DFT results

## 4H-SiC, chlorine-on-carbon substitution complexed with a titanium-on-silicon substitution, 4H polytype, charge 0, spin 1/2, on the quasi-cubic site of C and the quasi-cubic site of Si, about Cs symmetry, nucleus: Cl with 2 Si at 2.22 to 2.24 Å and 1 Ti at 2.41 Å, part of the defect, 2.41 Å from the atom with the most spin
HSE06 results
remark: the ground state is unsure; the isotropic part lacks core polarization; in a test radical the isotropic part was over 25% off the all-electron value
³⁵Cl principal hyperfine coupling constant of smallest magnitude: -4.65 MHz
³⁵Cl A-tensor eigenvalue with the middle absolute value: -4.79 MHz
largest-magnitude principal value of the ³⁵Cl hyperfine tensor: -6.81 MHz